{"formula": "NbMoSSe3", "sg": "Pmm2", "case": "neutral Se on the S site (SeS), 24 atoms per supercell, pure elements as reference", "xc": "DFT-r2SCAN", "remark": "doubtful: it includes the strain energy of another functional's geometry", "energy of formation [eV]": 0.42}
{"formula": "Ir3Ni", "sg": "P-6m2", "case": "neutral Ni-on-Ir antisite (next to 12 Ir), 36-atom cell, Ir-rich", "xc": "r²SCAN+SOC", "remark": "doubtful: it includes the strain energy of another functional's geometry", "energy of formation [eV]": -0.42}
{"formula": "strontium bismuth bromide (Sr4BiBr5)", "sg": "C2/m", "case": "neutral H interstitial (H_{i}), 30 atoms per supercell, pure elements as reference", "xc": "MACE-MPA-0 (machine-learned potential)", "energy of formation [eV]": 0.27}
{"formula": "intermetallic Ca2ZrPd9", "sg": "P4/mmm", "case": "neutral Pd monovacancy (VPd) (site 2 of 4), 24 atoms per supercell, pure elements as reference", "xc": "TM", "remark": "doubtful: it includes the strain energy of another functional's geometry", "energy of formation [eV]": 1.17}
{"formula": "magnesium cadmium mercury sulfide (MgCd2Hg2S5)", "sg": "Imm2", "case": "neutral S self-interstitial (S_{i}), 30 atoms per supercell, pure elements as reference", "xc": "vdW-DF-cx", "remark": "doubtful: it includes the strain energy of another functional's geometry", "energy of formation [eV]": 1.25}
{"formula": "Ca2AgGa3Al4", "sg": "P-4m2", "case": "neutral Ag-on-Ca antisite, 30-atom cell, from the pure elements", "xc": "DFT-r2SCAN", "energy of formation [eV]": 2.59}
{"formula": "hafnium zirconium titanium nitride (HfZrTi4N6)", "sg": "P3m1", "case": "neutral N self-interstitial (N_{i}), 48 atoms per supercell, pure elements as reference", "xc": "DFT-r2SCAN", "energy of formation [eV]": 4.07}
{"formula": "CsTlO2", "sg": "R-3m", "case": "neutral Cs vacancy, 28-atom cell, from the pure elements", "xc": "DFT-HSE06", "remark": "doubtful: it includes the strain energy of another functional's geometry", "energy of formation [eV]": 2.84}
{"formula": "europium magnesium antimonide (EuMg2Sb2)", "sg": "P-3m1", "case": "neutral Kr interstitial (Kr_{i}), 30 atoms per supercell, pure elements as reference", "xc": "DFT-PBEsol", "energy of formation [eV]": 2.88}
{"formula": "FeRh2Al3", "sg": "P4/mmm", "case": "neutral Fe vacancy, 24-atom cell, from the pure elements", "xc": "DFT-r2SCAN", "energy of formation [eV]": 0.66}
{"formula": "Pt5SSe4Te5", "sg": "P3m1", "case": "neutral Cu interstitial (Cu_{i}), 45 atoms per supercell, pure elements as reference", "xc": "r²SCAN+rVV10", "energy of formation [eV]": 0.94}
{"formula": "intermetallic Sc2HfIr2", "sg": "P-3m1", "case": "neutral B interstitial (B_{i}), 45 atoms per supercell, pure elements as reference", "xc": "DFT-PBEsol", "energy of formation [eV]": 0.98}
{"formula": "scandium hafnium nitride (ScHf4N5)", "sg": "R-3m", "case": "neutral N monovacancy (VN) (site 2 of 3), 30 atoms per supercell, pure elements as reference", "xc": "DFT-PBEsol", "energy of formation [eV]": 3.49}
{"formula": "Al2PAs", "sg": "P-4m2", "case": "neutral As monovacancy (VAs), 32 atoms per supercell, pure elements as reference", "xc": "DFT-r2SCAN", "energy of formation [eV]": 4.30}
{"formula": "UFe3B2", "sg": "P6/mmm", "case": "neutral B vacancy, 36-atom cell, from the pure elements", "xc": "DFT (LDA)", "remark": "doubtful: it includes the strain energy of another functional's geometry", "energy of formation [eV]": 2.49}
{"formula": "hexagonal rubidium hexafluorogermanate", "sg": "P6_3mc", "case": "neutral Ge monovacancy (VGe), 36 atoms per supercell, pure elements as reference", "xc": "DFT-r2SCAN", "remark": "doubtful: the cell, or its vacuum, may be too small for this result", "energy of formation [eV]": 15.45}
{"formula": "NbPd14Al", "sg": "P4/mmm", "case": "neutral Nb-on-Pd antisite (site 5 of 5), 32-atom cell, from the pure elements", "xc": "DFT-HSE06", "remark": "doubtful: it includes the strain energy of another functional's geometry", "energy of formation [eV]": -1.78}
{"formula": "Ga3Al5P5As3", "sg": "Cm", "case": "neutral Ga vacancy (site 3 of 3), 32-atom cell, from the pure elements", "xc": "PBEsol+D3(BJ)", "remark": "doubtful: it includes the strain energy of another functional's geometry", "energy of formation [eV]": 3.85}
{"formula": "Zr2Pt3S5Se5", "sg": "P3m1", "case": "neutral Zr monovacancy (VZr) (next to 6 S), 45 atoms per supercell, pure elements as reference", "xc": "r²SCAN+D3(BJ)", "energy of formation [eV]": 9.60}
{"formula": "Cd2SeTe", "sg": "Pm", "case": "neutral Te monovacancy (VTe) (site 1 of 3), 24 atoms per supercell, pure elements as reference", "xc": "DFT-PBEsol", "energy of formation [eV]": 2.45}
{"formula": "cesium strontium cadmium chloride (Cs2SrCdCl6)", "sg": "Fm-3m", "case": "neutral Cd on the Sr site (CdSr), 40 atoms per supercell, pure elements as reference", "xc": "MACE-MPA-0 (machine-learned potential)", "energy of formation [eV]": 4.18}
{"formula": "intermetallic Ta2NbNi3Al6", "sg": "Cm", "case": "neutral Nb on the Al site (NbAl) (site 3 of 6), 36 atoms per supercell, pure elements as reference", "xc": "PET-MAD-S 1.6 (machine-learned potential)", "energy of formation [eV]": -0.17}
{"formula": "RbO4Br", "sg": "Pnma", "case": "neutral O monovacancy (VO) (site 1 of 3), 48 atoms per supercell, pure elements as reference", "xc": "DFT-PBEsol", "energy of formation [eV]": -0.48}
{"formula": "rubidium palladium hydride (Rb2PdH6)", "sg": "Fm-3m", "case": "neutral H self-interstitial (H_{i}), 36 atoms per supercell, pure elements as reference", "xc": "MACE-MPA-0+D3(BJ) (machine-learned potential)", "energy of formation [eV]": 0.24}